DFT results

According to r2SCAN+rVV10, orthorhombic SrZn2GaGe (Imm2) has a density of states within about 0.2 eV of the Fermi energy of 0.200 states/eV per atom.

At the HSE06+D3(BJ) level, monoclinic Nb4C2SeSTe2 (Cm) (ε_biax = +1% in the (100) plane) (remark: doubtful) shows a density of states within about 0.2 eV of the Fermi energy of 0.115 states/eV per atom.

At the LDA level, tetragonal TiPd5P (P4/mmm) shows a density of states within about 0.2 eV of the Fermi energy of 0.580 states/eV per atom.

At the r2SCAN level, Si3C (Imm2) (-4.5% biaxial strain in the (001) plane) shows a density of states within about 0.2 eV of the Fermi energy of 0.185 states/eV per atom, a strain energy of 45.18 meV atom⁻¹ and an average in-plane stress (σxx + σyy)/2 (tensile > 0) of -10.66 GPa.